Simulation summary

* free-standing ZrO2 slab (parent phase: tetragonal P42/nmc, orientation: (101), cation layers: 5), indexing cell 3.6 Å × 3.6 Å × 5.2 Å, NH3 uptake of 1 per 45 Å² per side: r2SCAN+rVV10 (remark: not checked against measurements; sensitive to the arrangement of H; the k-mesh can miss a band edge) EA (bulk band edge, mean of both faces) 1.56 eV
* Ni-site S at the coincidence interface of NiAl(110) on O-terminated α-quartz SiO2(0001), solute coverage 1 atom per 1.74 nm², 15:8 coincidence cell, 30° rotation, SiO2 strained 2.9% and 0.8%: GGA-PBEsol (remark: not checked against measurements; an idealized interface, with no sites tried inside the SiO2; the partner has distorted; the solute relaxes over 1 Å off that site) E_seg at the most stable segregation site, relative to a substitutional site in bulk NiAl (negative if bound) -3.54 eV
* interstitial oxygen in amorphous indium gallium zinc oxide (In:Ga:Zn = 2:1:2), charge -2, as an oxide ion, with O bonded to Zn at 1.86 Å, In at 2.07 Å, Zn at 2.09 Å: r²SCAN (remark: a learned potential made the glass) highest defect-mode frequency in the harmonic, fixed-host approximation 598 cm-1, net Bader charge of that oxygen atom -1.26 e
* a-Ga-Zn-O (cation ratio Ga:Zn = 5:1), Ga atom (bonded to 5 O at 1.83 to 2.07 Å), quenched structure 1, no defects: r2SCAN with semicore states (remark: such values missed their lab check; a learned potential made the glass) C_Q(⁷¹Ga) -26.2 MHz
* Mo(110), with half a layer of O in threefold hollows (2×1), surface Mo atom (bonded to 2 O and 10 Mo, and to Cl of the adsorbate; 1.1 Å below the adsorbate-free surface's top heavy atom) beside reacted Si(nPr)Cl3 (split into C3H7Cl2Si (on O) and Cl (on Mo)), coverage 0.89 per nm²: r2SCAN on r2SCAN+rVV10 geometries (remark: other products may be lower) Bader charge on Mo in the ground state 0.60 e, Bader charge on core-ionised Mo, counting the hole's positive charge 0.17 e
* amorphous InGaZnO4 of low density (4.75 g/cm³), O atom (neighbours Zn at 1.94 Å (which has 4 O), Zn at 1.95 Å (4 O), Zn at 2.04 Å (4 O), In at 2.23 Å (3 O); 3.5 Å from the defect) at an O vacancy holding one H (charge -1; as H on metal; the missing O was bonded to 1 In, 1 Ga and 1 Zn; nearest metals In at 1.7 Å, Zn at 1.8 Å, Ga at 2.3 Å, In at 3.7 Å and In at 4.2 Å): r2SCAN ΔSCF (remark: not checked against measurements; a learned potential made the glass; metals trap two of the electrons, and in HSE06 such forms are almost never as stable as charge +1; without the cell's charged background, about 0.2 eV higher per unit of positive charge) oxygen 1s core-level binding energy minus its mean value in the film without defects -0.28 eV
* Al3Hf with an amorphous structure, quenched from the melt, no thermal motion: LDA + Kubo-Greenwood on PBEsol geometries (remark: the same calculation in r2SCAN missed its lab check on glasses; a learned potential made the glass) residual resistivity 135 micro-ohm cm
* atomic hydrogen adsorbed on iridium (211) with fluorine preadsorbed at 14.6 atoms/nm², 1.09 nm² surface supercell: rev-vdW-DF2 (remark: the layer has a lower arrangement that the search missed) shortest H-Ir distance (adsorbate H, surface Ir) 1.73 Å
* free-standing Hf0.5Zr0.5O2 slab (parent phase: tetragonal P42/nmc, orientation: (001), cation layers: 6), bare 2×1 slab, Hf and Zr on alternating cation planes, indices based on a 3.6 × 3.6 × 5.2 Å unit cell: r2SCAN on r2SCAN+rVV10 geometries (remark: not checked against measurements) total energy of the corresponding bulk phase relative to the bulk m-phase (P21/c) 113.7 meV per cation
* a-HfO2 (6.7 OH/nm²), full inhibitor layer of butylamine (bound by BuNH2 + OH* → C4H10N* + H2O), 1.19 nm² supercell, coverage of 4.2 molecules/nm²: optB88-vdW//r2SCAN+rVV10 (remark: r2SCAN+rVV10 missed its lab check on layers' densities and losses; one patch of a glass that a learned potential made; the full layer is unfavourable at 200 °C and 100 Pa) mean ΔE_r per molecule 0.26 eV, ΔE for re-adding the most weakly bound molecule to the layer 0.26 eV
* Al_Se in free-standing monolayer 2H-MoSe2: HSE (remark: such sites, shapes and spins missed their lab check) separation between the Al atom and its closest neighbour, Mo, for q = -1 2.48 Å, q_Bader(Al), charge state -1 1.47 e
* clean (100) surface of TiN, reaction [C2H3O2]* + MoCl5 → Cl* + [C2H3O2]MoCl4* at a full inhibitor layer of acetic acid (bound by AcOH → C2H3O2* + ½ H2; 5.6 per nm²), surface cell area 1.78 nm², p = 10 Pa: transition-state theory on r2SCAN+rVV10 (remark: not checked against measurements; each molecule is taken to wait as the bound ion; from a constrained structure, not a true saddle; the adsorbed precursor is ionized, so this holds only at about one per cell; with estimated vibrations) Arrhenius activation energy E_a with the adsorbed state as initial state, T = 400 °C 0.73 eV, base-10 logarithm of the Arrhenius A factor for reaction from the adsorbed precursor state in s⁻¹ at 400 °C 10.8, log10[k(400 °C)/s⁻¹] for the adsorbed precursor state reacting 5.3, log10 of the forward rate per site in s⁻¹ at 400 °C, ignoring the reverse reaction 4.1
* α-quartz SiO2 (P3_221, no. 154), fluorine–phosphorus complex (F(O)–P(Si)), charge 0, C1 symmetry, local vibrational mode: the highest of 3, mostly of atoms other than the defect's P and F, in a phonon gap: RPBE at r2SCAN's lattice (remark: its lab check passed, but had no case like this) wave number within the harmonic approximation 922 cm-1
* wurtzite GaN with Sr on 4.17% of the cation sites and Ti on 4.17% of the cation sites, stress-free, one quasi-random Ga44Sr2Ti2N48 cell: r2SCAN+rVV10 average Born effective charge of N perpendicular to the c axis -2.68 e, mean Z*_33 of N (3 ∥ c) -2.83 e
* Si(100) (2×1) surface with two H per dimer, one on each dimer atom, reaction Si-H* + Si(OEt)4 → Si-Si(OEt)3* + EtOH (ligand exchange on a hydrogen-ended surface), surface cell area 1.18 nm²: rev-vdW-DF2//r2SCAN+rVV10 (remark: not checked against measurements; crowded by its periodic images; the saddle covers only part of the step) activation energy from the adsorbed state 1.94 eV, transition-state energy relative to the separated reactants 1.38 eV, reverse activation energy from the adsorbed products 1.11 eV, ΔE‡_overall, largest rise from any state to a subsequent one, desorption step included 1.94 eV
* gaseous PBr, name: phosphorus monobromide: binary-encounter-Bethe (BEB) theory on Hartree-Fock orbitals with an ωB97M-V threshold (remark: not checked against measurements) total electron impact ionisation cross-section at 70 eV 7.72 Å², total electron impact ionisation cross-section at 100 eV 7.12 Å², total electron impact ionisation cross-section at 200 eV 5.23 Å², total electron impact ionisation cross-section at 500 eV 2.88 Å², total electron impact ionisation cross-section at 1000 eV 1.70 Å²
* Hf0.5Zr0.5O2:Ce (Pca2₁, Ce on 3.12% of cation sites), no applied stress, one quasirandom Zr16Hf15CeO64 supercell, single-domain homogeneous reversal by way of the T phase (P4_2/nmc): HSE06 on r2SCAN+rVV10 geometries computed energy band gap (at the transition state) 4.2 eV
* θ-CuAl2 (I4/mcm), Ir on Cu's site: GGA-PBEsol (remark: not checked against measurements) minimum principal component of the elastic dipole tensor (positive = expansive) 2.6 eV, intermediate eigenvalue of the elastic dipole tensor (positive for lattice expansion) 2.6 eV, maximum eigenvalue of the elastic dipole tensor P_ij (positive = expansive) 2.9 eV
* O-transfer step from adsorbed CHC(O)O to the Cu(111) surface, CHC(O)O* → CHCO* + O*: harmonic transition-state theory on RPBE//rev-vdW-DF2 200 °C forward rate constant, log10(k/s⁻¹) 8.5, 300 °C forward rate constant, log10(k/s⁻¹) 9.3, 400 °C forward rate constant, log10(k/s⁻¹) 9.9, log10 of the site-normalized backward rate constant in s⁻¹ at unit coverages, 300 °C 8.2
* gaseous 2-C4F8, name: (E)-octafluoro-2-butene: ωB97M-V without VV10//ωB97X-D3(BJ) permanent dipole moment (PDM) 0.00 D, mean static electronic polarizability volume α′ 8.58 Å3
* otherwise hydrogen-terminated GaN(0001) 2×2 surface with nitrogen adatoms, reaction Cl* + H* → HCl(g) (recombinative desorption) at an adatom and the nearest rest atom (N-H and Ga-Cl), surface cell area 1.05 nm²: rev-vdW-DF2//r2SCAN+rVV10 (remark: r2SCAN+rVV10 missed its lab check on barriers; no saddle was found) ΔE‡ 4.23 eV
* solid Zn(C14H24N)(Et) (C14H24N has SMILES Cc1c(C)c(C)[c-](CCCN(C)C)c1C), molecular crystal, space group Pna21, 4 formula units per primitive cell: PBE0-D4//rev-vdW-DF2 (remark: the same calculation in rev-vdW-DF2 missed its lab check on differences between like compounds; the molecule's bonding changes as it leaves the crystal) sublimation energy excluding zero-point and thermal contributions 102.3 kJ mol⁻¹, ΔH_sub(298 K) estimated as ΔE_static − 2RT 97.4 kJ mol⁻¹, dispersion component (D4) of the static energy of sublimation 105.0 kJ mol⁻¹
* Si2Cl6 on a free-standing MoS2 monolayer, molecular adsorption, coverage 0.72 nm⁻²: HSE06-D3//r2SCAN+rVV10 (remark: not checked against measurements) adsorption energy, negative when adsorption is favourable -0.81 eV
* CH3CH(ads) → CH3C(ads) + H(ads) on Si-terminated Mo3Si(110): rev-vdW-DF2 transition-state C–H bond length for the bond being broken 1.76 Å, ν_imag of the transition state (magnitude, slab frozen) 570 cm-1, Q_ads^TS (Bader, net) -1.21 e, ZPE difference between transition state and initial state -0.13 eV